DFT results

| crystal | symmetry | system | method | result | measured |
|---|---|---|---|---|---|
| ThRh2B2 | Fddd, #70 | - | DFT-r2SCAN | bulk modulus 198 GPa | - |
| FeCrO(PO4) | C2/c, #15 | transition: Néel | r2SCAN+U fit to orders | Curie-Weiss temperature by the fit to orders 8 K; magnon bandwidth by the fit to orders 32 meV; magnon speed by the fit to orders 4.1 km/s | - |
| LuCu3S3 | R-3, #148 | - | DFT-HSE06 | calculated least direct gap 2.46 eV; density 6.28 g/cm³; energy above competing phases -3 meV/atom | LuCu3S3 (trigonal, P-3): band gap = 1.5 eV (thermal gap from conductivity), density = 6.4 g/cm³ (X-ray density) |
| NaMn2AsS | P2/m, #10 | - | DFT-r2SCAN | volume 20.8 Å³/atom | - |
| Tl8Co3Cl14 | C2, #5 | - | a learned potential, harmonic, on a structure that the potential relaxed and DFT didn't | lowest optical phonon at Γ (negative if imaginary) by a learned potential 15 cm⁻¹; highest phonon at Γ without the LO shift by a learned potential 334 cm⁻¹; lowest phonon among the waves that double the cell (negative if imaginary) by a learned potential 8 cm⁻¹; most imaginary phonon (negative, or 0 if there is none) by a learned potential 0 cm⁻¹; top of the phonon spectrum by a learned potential 334 cm⁻¹; mean phonon frequency by a learned potential 114 cm⁻¹ | - |
| RbI | Cmcm | - | DFT-PBE | energy of formation -1.48 eV/atom | RbI (B1, Fm-3m): formation enthalpy = -333.9 kJ/mol (298.15 K) |
| Cs2GaH4I | P4/nbm | - | DFT-r2SCAN | density 3.62 g/cm³; energy above competing phases 22 meV/atom; cohesive energy 2.48 eV/atom | - |
| wurtzite GaAs | P63mc | gap: HSE06, wavelength: 589, thickness: 500 | DFT-r2SCAN | calculated Kane energy of the transition across the least direct gap 11.00 eV | - |
| RbLiLa2S4 | R-3m | - | r2SCAN+rVV10 | energy of formation -2.13 eV/atom | - |
| V3CrSi8 | C222, #21 | non-spin-polarized | DFT-r2SCAN | shear modulus 144 GPa; Young's modulus 346 GPa | - |
| Ti3Te2S2Cl4 | P2/m, #10 | - | HSEsol | net moment 0.00 μB/atom | - |
| USi (uranium monosilicide) | Imma, #74 | non-spin-polarized | DFT-r2SCAN | volume 18.0 Å³/atom | - |
| YBS3 | P21, #4 | - | r2SCANh | calculated band gap 3.09 eV | - |
| GdHg7 | Fm-3m, #225 | - | DFT-r2SCAN | largest atomic moment 7.52 μB; magnetisation 0.50 T; size of the spin polarisation at Fermi level 30 %; lead of parallel spins over the best other order 77 meV per magnetic atom | - |
| Y3As2 | P4/mbm, #127 | - | DFT-PBE | density 5.72 g/cm³; cohesive energy 4.92 eV/atom; states at Fermi level 1.03 per eV per atom | - |
| CsNaBe2O3 | Amm2 | - | r2SCAN+rVV10 | density 2.94 g/cm³; cohesive energy 4.86 eV/atom | - |